Relaxed structures from a DFT study of the reaction O-H* + NbF5 → O-NbF4* + HF (first ligand exchange) on hydroxylated monoclinic HfO2(-111), with 2.3 terminal OH and 2.3 bridging OH per nm²

They can include metastable forms, forms that only their symmetry keeps from distorting, and reference structures, such as a clean host or a free molecule. Many lattices were held, and may come from another functional. Learned potentials proposed many of the starting structures, and made any amorphous part.

A slab (4 F, 11 H, 36 Hf, 1 Nb and 78 O atoms), relaxed in r2SCAN+rVV10 with the first 45 atoms held:
130
Lattice="11.8704 0 0 -4.9449 11.0328 0 0 0 25" pbc="T T F"
H 5.751 0.775 6.004
H 0.148 4.439 6
H 6.411 8.122 6.001
O 6.536 0.742 6.556
O 0.933 4.409 6.553
O 7.196 8.091 6.554
H 7.313 2.317 6.789
H 1.708 5.995 6.787
H -3.897 9.674 6.787
O 7.827 3.063 7.194
O 2.221 6.74 7.193
O -3.384 10.418 7.194
O 10.59 0.437 7.717
O 4.985 4.115 7.717
O -0.62 7.793 7.717
O 4.18 0.523 7.891
O -1.425 4.201 7.891
O 4.84 7.878 7.891
O 1.743 1.992 8.309
Hf 9.5 2.307 8.263
O 8.008 5.67 8.308
Hf 3.895 5.984 8.263
O 2.403 9.348 8.307
Hf -1.71 9.662 8.263
Hf 6.26 0.164 8.485
O 8.253 0.694 8.528
Hf 3.756 2.563 8.468
Hf 0.655 3.841 8.484
O 2.648 4.372 8.528
Hf -1.849 6.241 8.467
Hf 6.92 7.519 8.484
O -2.957 8.05 8.527
Hf 4.416 9.918 8.467
Hf 0.508 0.409 8.787
Hf 6.774 4.087 8.787
Hf 1.168 7.764 8.787
O 5.817 2.115 9.188
O 0.213 5.793 9.187
O 6.478 9.47 9.187
O -0.555 2.245 9.378
O 5.71 5.923 9.378
O 0.105 9.6 9.378
O 8.502 3.201 9.729
O 2.897 6.879 9.728
O -2.708 10.556 9.728
O 3.7 2.763 10.43
O -1.907 6.453 10.437
O 4.362 10.123 10.432
O 6.604 0.143 10.788
O 1.008 3.829 10.778
O 7.283 7.514 10.8
O 0.209 0.294 10.942
O 6.474 3.981 10.937
O 0.861 7.66 10.943
Hf 5.495 1.98 11.289
Hf -0.117 5.66 11.298
Hf 6.148 9.334 11.286
Hf -0.267 2.281 11.535
Hf 6 5.965 11.543
O 4.225 0.413 11.616
O -1.386 4.085 11.585
O 4.884 7.768 11.591
Hf 0.382 9.635 11.59
O 9.63 1.671 11.682
Hf 8.514 3.486 11.749
O 4.028 5.369 11.678
Hf 2.902 7.179 11.75
O -1.597 9.036 11.696
Hf -2.686 10.859 11.747
Hf 8.353 0.115 11.978
Hf 2.758 3.808 11.964
Hf -2.829 7.451 12.011
O 1.778 1.798 12.34
O 8.034 5.469 12.356
O 2.414 9.159 12.354
O 7.232 1.943 12.493
O 1.635 5.637 12.49
O -3.976 9.317 12.528
O 4.554 3.015 12.826
O 5.184 10.313 12.845
O -1.068 6.642 12.859
O -0.265 2.579 13.552
O 6.008 6.268 13.583
O 0.333 9.87 13.633
O 8.806 3.496 13.896
O 3.228 7.203 13.905
O 2.434 3.69 14.045
O -2.367 10.894 13.953
O -3.169 7.343 14.126
O 3.086 11.024 14.075
Hf 1.479 1.72 14.483
Hf 7.746 5.346 14.489
Hf 2.109 9.037 14.493
Hf -3.664 9.358 14.689
O 0.202 0.144 14.826
O 5.595 1.419 14.753
Hf 7.595 1.93 14.8
Hf 4.496 3.258 14.785
O 0.009 5.036 14.754
Hf 2.003 5.609 14.793
O 6.277 8.778 14.848
Hf 5.123 10.578 14.803
Hf -1.078 6.782 14.878
O 0.916 7.426 14.941
Hf -1.263 3.436 15.041
O 6.514 3.775 14.956
Hf 5.004 7.158 15.051
Hf -0.585 10.934 15.163
O 9.666 1.559 15.403
O 4.07 5.27 15.399
O 3.265 1.761 15.526
O 9.514 5.249 15.549
O -1.63 8.858 15.459
O 3.921 9.007 15.557
O 0.427 2.692 16.082
O 6.684 6.333 16.091
O 1.159 10.061 16.065
H 0.943 3.444 16.489
H 1.653 10.767 16.55
O 7.317 1.389 16.732
O 1.725 4.966 16.698
H 7.195 6.666 16.847
O -3.671 9.476 16.799
F -0.916 7.179 17.061
F -1.208 10.622 17.152
H 8.082 1.393 17.315
H 2.488 4.934 17.282
Nb -2.149 8.75 17.431
F -3.229 7.265 17.969
F -1.715 9.217 19.18

A slab (4 F, 11 H, 36 Hf, 1 Nb and 78 O atoms), relaxed in r2SCAN+rVV10 with the first 45 atoms held:
130
Lattice="11.8704 0 0 -4.9449 11.0328 0 0 0 25" pbc="T T F"
H 5.751 0.775 6.004
H 0.148 4.439 6
H 6.411 8.122 6.001
O 6.536 0.742 6.556
O 0.933 4.409 6.553
O 7.196 8.091 6.554
H 7.313 2.317 6.789
H 1.708 5.995 6.787
H -3.897 9.674 6.787
O 7.827 3.063 7.194
O 2.221 6.74 7.193
O -3.384 10.418 7.194
O 10.59 0.437 7.717
O 4.985 4.115 7.717
O -0.62 7.793 7.717
O 4.18 0.523 7.891
O -1.425 4.201 7.891
O 4.84 7.878 7.891
O 1.743 1.992 8.309
Hf 9.5 2.307 8.263
O 8.008 5.67 8.308
Hf 3.895 5.984 8.263
O 2.403 9.348 8.307
Hf -1.71 9.662 8.263
Hf 6.26 0.164 8.485
O 8.253 0.694 8.528
Hf 3.756 2.563 8.468
Hf 0.655 3.841 8.484
O 2.648 4.372 8.528
Hf -1.849 6.241 8.467
Hf 6.92 7.519 8.484
O -2.957 8.05 8.527
Hf 4.416 9.918 8.467
Hf 0.508 0.409 8.787
Hf 6.774 4.087 8.787
Hf 1.168 7.764 8.787
O 5.817 2.115 9.188
O 0.213 5.793 9.187
O 6.478 9.47 9.187
O -0.555 2.245 9.378
O 5.71 5.923 9.378
O 0.105 9.6 9.378
O 8.502 3.201 9.729
O 2.897 6.879 9.728
O -2.708 10.556 9.728
O 3.708 2.781 10.431
O -1.906 6.455 10.432
O 4.37 10.137 10.443
O 6.627 0.15 10.796
O 1.007 3.826 10.77
O 7.272 7.524 10.796
O 0.209 0.293 10.947
O 6.472 3.984 10.942
O 0.861 7.656 10.937
Hf 5.502 1.982 11.292
Hf -0.115 5.653 11.286
Hf 6.136 9.345 11.317
Hf -0.265 2.282 11.54
Hf 0.392 9.644 11.533
O 4.218 0.42 11.569
O -1.385 4.09 11.59
Hf 5.994 5.975 11.564
O 4.872 7.764 11.585
O 9.636 1.672 11.705
Hf 8.511 3.491 11.745
O 4.03 5.361 11.701
O -1.595 9.046 11.682
Hf -2.696 10.862 11.743
Hf 2.902 7.165 11.753
Hf 8.383 0.103 12.018
Hf 2.755 3.798 11.974
Hf -2.849 7.475 11.979
O 1.773 1.808 12.335
O 8.032 5.484 12.333
O 2.424 9.143 12.351
O 7.241 1.958 12.501
O 1.622 5.615 12.483
O -3.979 9.304 12.556
O 4.546 2.998 12.839
O -1.072 6.675 12.839
O 5.209 10.265 12.916
O -0.261 2.585 13.558
O 6.03 6.338 13.609
O 0.381 9.953 13.551
O 8.804 3.549 13.897
O 3.175 7.143 13.912
O -2.365 10.917 13.895
O 8.025 0.023 14.092
O 2.437 3.668 14.073
O -3.184 7.351 14.097
Hf 1.469 1.706 14.486
Hf 7.761 5.37 14.464
Hf 2.099 9.041 14.471
O 5.598 1.419 14.745
O -0.008 5.079 14.717
Hf -3.531 9.332 14.736
O 0.25 0.1 14.817
Hf 7.589 1.955 14.791
Hf 4.489 3.214 14.802
Hf 1.966 5.597 14.8
Hf -1.11 6.889 14.802
Hf 5.128 10.647 14.939
Hf -1.257 3.491 15.028
O 6.507 3.798 14.982
O 0.89 7.452 14.982
Hf -0.58 10.859 15.046
Hf 4.912 7.113 15.118
O 6.359 8.722 15.272
O -1.534 8.928 15.308
O 9.658 1.626 15.38
O 4.064 5.233 15.419
O 3.897 9.008 15.362
O 3.263 1.672 15.564
O -2.329 5.331 15.555
O 0.417 2.71 16.075
O 6.804 6.345 16.09
O 1.085 10.078 16.076
H 0.933 3.442 16.509
H 1.61 10.823 16.484
O 7.324 1.332 16.709
O 1.686 5.018 16.721
H 6.744 5.831 16.906
O -3.641 9.313 16.851
F 5.52 10.367 16.995
F 4.92 7.554 17.216
H 8.097 1.269 17.28
H 2.436 5.034 17.322
Nb 6.669 8.669 17.441
F 7.296 7.22 18.467
F 6.432 9.535 19.067
